DFT results

Ru(PF3)4(a) → Ru(PF3)3(a) + PF3(a) at the Al-terminated RuAl(100) surface by rev-vdW-DF2 => Ru-P distance in the transition state (breaking bond) 2.88 Å, magnitude of the transition state's imaginary frequency (rigid slab) 156 cm-1, net Bader charge on the adsorbate in the transition state -2.19 e, zero-point correction to the forward barrier -0.03 eV
Ru(PF3)3(a) → Ru(PF3)2(a) + PF3(a) on the (110) face of CsCl-prototype RuSi terminated by both Ru and Si by rev-vdW-DF2 => Ru-P distance in the transition state (breaking bond) 2.49 Å, magnitude of the transition state's imaginary frequency (rigid slab) 58 cm-1, net Bader charge on the adsorbate in the transition state -0.56 e, zero-point correction to the forward barrier -0.02 eV